Simulation summary

According to transition-state theory on rev-vdW-DF2//r2SCAN+rVV10, the etch step (*O)2HfF2 + HF(g) + H2O(g) → (*O)HfF3 + *OH + H2O(g) (HF breaking the Hf-O back bond, with H2O as the proton's relay; once the site has reacted with 1 HF; Hf in place of the reacting Si atom; the site also has a dative bond to *OH) on α-cristobalite SiO2(101) with 4.9 single silanols per nm² (1.63 nm² cell) (remark: r2SCAN+rVV10 missed its lab check on barriers; a lower path may exist; the products lie above the transition state; the saddle may be that of another motion) has a log10 of the rate constant of crossing the barrier in s⁻¹ (from an intermediate, 25 °C) of 3.3, a log10 of the rate constant of crossing the barrier in s⁻¹ (from an intermediate, 250 °C) of 7.7 and a log10 of the rate constant of crossing the barrier in s⁻¹ (from an intermediate, 600 °C) of 10.0.

At the transition-state theory on HSE06-D3(BJ)//r2SCAN+rVV10 level, the reaction In(CH3)2* → InCH3* + CH3* (decomposition of an adsorbed fragment; the group's CH3 moves to a surface Ge atom that is bonded to its site, and its In atom bonds to a surface Ge atom that is two bonds from its site) at neighbouring atoms of two dimers in one row (Ge-In(CH3)2 and Ge-CH3) on otherwise clean Ge(001)-2×1 (2.56 nm² cell) (remark: r2SCAN+rVV10 missed its lab check on barriers; a lower path may exist; the surface rearranged as it relaxed) shows a log10(k/s⁻¹) at 300 °C of 5.6, a log10(k/s⁻¹) at 400 °C of 6.6 and a log10(k/s⁻¹) at 500 °C of 7.4.

According to transition-state theory on HSE06-D3(BJ)//r2SCAN+rVV10, the reaction SiH2Cl2(g) → SiHCl2* + H* (dissociative adsorption; SiHCl2 goes to the As atom and H to the Si atom) at the two atoms of one dimer (bare Si and bare As) on clean Si(001)-2x1 (surface supercell of 2.36 nm²) (remark: r2SCAN+rVV10 missed its lab check on barriers; its electronic state is in doubt) has a log k (base 10, s⁻¹) referenced to the adsorbed state, T = 800 °C of 8.0 and a log k (base 10, s⁻¹) referenced to the adsorbed state, T = 1000 °C of 8.5.

At the transition-state theory on HSE06-D3(BJ)//r2SCAN+rVV10 level, the reaction GeH3CH3(g) → GeH2CH3* + H* (dissociative adsorption) at two bonded surface atoms (bare Si and bare Si) on otherwise H-terminated Si(110) (surface supercell of 1.25 nm²) (remark: r2SCAN+rVV10 missed its lab check on barriers) shows a log k (base 10, s⁻¹) referenced to the adsorbed state, T = 800 °C of 10.6 and a log k (base 10, s⁻¹) referenced to the adsorbed state, T = 1000 °C of 10.9.